Task: estimate the HSE result for a (100) film of CoCu2Al4 (about 12 Å thick (on the ordered crystal's own axes), with In for the outermost Al).
Answer: E_vac − EF 3.95 eV

Task: estimate the GGA-PBEsol result for the (11-20) surface of PdNi3 (No. 166) (slab thickness = 7.7 Å).
Answer: average nearest-neighbor distance 2.392 Å, film thickness (nucleus to nucleus) 6.805 Å and closest atom–atom distance 2.324 Å

Q: What does r²SCAN give for InAu2Sb (No. 123)?
A: The DOS within ~0.4 eV of EF is 0.376 states/eV per atom.

Task: estimate the LDA result for neutral antisite Pd on the Ga sublattice in SrMgPd2Ga (No. 119) (25-atom cell, μi = μi(pure element)) (remark: doubtful: it includes the strain energy of another functional's geometry).
Answer: defect formation enthalpy ΔHf 0.40 eV

Q: What does PET-MAD-S 1.6+D3(BJ) (machine-learned potential) give for Ga3Al2P5 (Imm2)?
A: The formation energy per atom is -0.60 eV atom⁻¹.

Q: What does optB86b-vdW give for a substitutional Pd impurity at the Sb site in SnSb2Te4 (No. 166) (1 in every 8 substituted) (remark: doubtful: it includes the strain energy of another functional's geometry)?
A: The ΔE_sub is 0.38 eV.

Q: What does HSE give for a (100) film of Zn2Ge3O8 (approximately 10 Å thick, indexed in the ordered unit cell, with Cd on the outermost Zn sites)?
A: The computed lowest direct band-gap energy E_dir is 3.443 eV.

Task: estimate the v2-sregTM result for a neutral Al vacancy (next to 2 As and 2 Sb) in ordered In0.5Al0.5As0.25Sb0.75 (No. 1) (32 atoms per supercell).
Answer: computed largest eigenvalue gap in the neighborhood of the Fermi level 0.827 eV and computed occupied-unoccupied gap 0.000 eV

Task: estimate the HSEsol result for a substitutional Nb impurity at the W site (site 2 of 2) in W2MoVSe8 (No. 25) (1 in every 4 substituted).
Answer: DOS within ~0.4 eV of EF 0.284 states/eV per atom

Q: What does GGA-PBEsol give for CoNi5In2 (No. 139)?
A: The mass per unit volume is 9.653 g/cm³, the average nearest-neighbor distance is 2.604 Å, the a-axis length is 5.221 Å, the unit cell dimension c is 7.347 Å, the mean separation ⟨d⟩ between nickel and its 12 closest neighbors is 2.606 Å and the mean separation ⟨d⟩ between cobalt and its 12 closest neighbors is 2.606 Å.

Q: What does SevenNet-l3i5 (machine-learned potential) give for a neutral Y vacancy (next to 1 P, 2 Sb and 3 Te) in Y8Sb3PTe4 (No. 166) (32-atom cell, μi = μi(pure element))?
A: The defect formation enthalpy ΔHf is 1.88 eV.

Q: What does rev-vdW-DF2 give for a neutral Hf vacancy (site 3 of 3) in ordered Hf0.75Zr0.25S1.5Se0.5 (No. 6) (24-atom cell, μi = μi(pure element)) (remark: doubtful: it includes the strain energy of another functional's geometry)?
A: The defect formation enthalpy ΔHf is 6.88 eV.

Task: estimate the GGA-PBEsol result for a neutral Zn vacancy in RhNiZn2 (Fm-3m) (32-atom cell, from the pure elements).
Answer: defect formation enthalpy ΔHf 2.72 eV

Q: What does HSE give for a (001) film of ScSe2 (about 10 Å thick, with Te for the outermost Se)?
A: The EA is 3.60 eV.

Task: estimate the HSE result for CuAg3O4 (No. 69) (remark: doubtful: it relaxed to a cell whose proportions differ from the given one's by over 8%).
Answer: max. Γ phonon freq. (computed cell) 639.8 cm^-1 and energy of mixing ΔE_mix (reference states: AgO and CuO, both in space group P42/mmc) -88.29 meV per atom

Task: estimate the GLLB-SC result for a sheet of CoCl3 (C2/m) (1 layer).
Answer: computed lowest direct band-gap energy E_dir 2.588 eV

Q: What does PET-OMat-S (machine-learned potential) give for Ti3MoIr (No. 63)?
A: The polycrystalline shear modulus in the Voigt-Reuss-Hill approximation is 71.47 GPa, the aggregate Young's modulus Y (VRH) is 188.1 GPa, the VRH Poisson's ratio is 0.316, the longitudinal sound velocity vl (polycrystalline) is 5.377 km s⁻¹, the polycrystalline transverse sound velocity is 2.788 km s⁻¹ and the Debye temperature derived from elastic moduli is 371.9 K.

Task: estimate the GGA-PBEsol result for RuIr2Si2 (No. 164) (remark: without LO-TO splitting).
Answer: ω_max(Γ) 384 cm^-1

Q: What does HSE give for the (110) surface of CsAu2P (No. 63) (slab thickness = 8.7 Å)?
A: The E_surf is 0.49 J/m2.

Q: What does GGA-PBEsol give for the (101) surface of Hf4InSn (P4/mcc) (8.6 Å film)?
A: The E_surf is 1.62 J/m2.

Task: estimate the r2SCAN+D3(BJ) result for a neutral S vacancy (site 1 of 2) in TiS2I2 (No. 12) (30 atoms per supercell).
Answer: largest displacement of a host atom 1.040 Å

Q: What does GGA-PBEsol give for LuBiO3 (No. 62)?
A: The effective mass of electrons is 0.69 mₑ.

Task: estimate the revTPSS result for P substituting for C (next to 5 Al) in Al4Zr2C5 (R-3m) (20% P).
Answer: DOS within ~0.4 eV of EF 0.135 states/eV per atom

Task: estimate the HSE result for a (001) film of Ag4Cu (~11 Å slab cut parallel to {103} of the tetragonal parent structure, with Zn occupying the outermost Ag sites).
Answer: computed bandgap 0.00 eV

Task: estimate the HSE result for the (001) surface of Au6AgIn3 (P21/m) (10.1 Å film) (remark: doubtful: it includes the strain energy of another functional's geometry).
Answer: E_surf 0.62 J/m2

Q: What does r²SCAN give for Co substituting for Fe in V4FeGe3 (C2/c) (1 in 4) (remark: doubtful: the cells may be in different spin or electronic states, so their differences needn't come from the stated change)?
A: The mean dopant-site bond length (CN = 6) is 2.428 Å and the change in average atomic volume is -0.070 %.

Task: estimate the r2SCAN-L result for a substitutional Pd impurity at the Mg site in MgGeP2 (No. 122) (1 in every 8 substituted).
Answer: computed largest eigenvalue gap in the neighborhood of the Fermi level 0.845 eV and computed occupied-unoccupied gap 0.158 eV
In experiments on undoped MgGeP2 (sphalerite, F-43m), the band gap is 2.0 eV.

Task: estimate the r2SCAN+SOC result for Ge6Si5C (Pm).
Answer: DOS within ~0.4 eV of EF 0.052 states/eV per atom

Q: What does TPSS give for the (110) surface of Pb2CdSeTe2 (No. 12) (slab thickness = 8.3 Å)?
A: The EA is 3.43 eV.

Q: What does r²SCAN give for SnMoO4 (I41md) (remark: not the ground state)?
A: The DOS within ~0.4 eV of EF is 0.159 states/eV per atom, the spin polarization near the Fermi level is 97.81 % and the largest local spin magnetic moment μ_spin is 1.753 Bohr magnetons.

Q: What does r²SCAN give for Y2SiGeO7 (No. 78)?
A: The incompressibility is 151 GPa.

Task: estimate the HSE result for UMoC2 (No. 62).
Answer: computed bandgap 0.00 eV